{"compound": "HfO2", "space_group": "P42/nmc", "system": "Sc on Hf's site", "method": "DD-RSH-CAM", "displacement of the Sc atom from the lattice site (charge +1) [Å]": 0.17}
{"compound": "ordered Hf0.5Zr0.5O2", "space_group": "#7", "system": "Y_Zr, net spin 1 μB at charge 0 and 0 μB at charge -1", "method": "HISS", "remark": "the same atoms are lower as another defect; such values missed their lab check", "emission width at 0 K (electron capture at charge 0) [eV]": 0.56}
{"compound": "O4 Si1 Zr1", "space_group": "#141", "system": "La_Zr-N_O, charge 0, spin 1, about Cs symmetry", "method": "r2SCAN on HSE06 geometries", "remark": "the ground state is unsure", "net spin on all the La atoms [electrons]": 0.02, "net spin on all the N atoms [electrons]": 1.63, "net spin on all the O atoms [electrons]": 0.37, "net spin on all the Si atoms [electrons]": -0.01, "net spin on all the Zr atoms [electrons]": -0.02}
{"compound": "zinc-blende InSb", "system": "Au_In", "method": "r2SCAN+rVV10", "remark": "the spin is unsure", "unpaired electrons (charge -1)": 1, "unpaired electrons (charge -2)": 0.0, "local moment on the Au atom (charge -1, in its PAW sphere) [μB]": 0.08}